DFT results

rev-vdW-DF2 gives MoO2(HCl)N adsorbed on Mo/N-terminated β-Mo2N(001) (remark: some starts fell apart, so it may be short-lived) a longest Mo-O bond length in the adsorbate of 1.87 Å.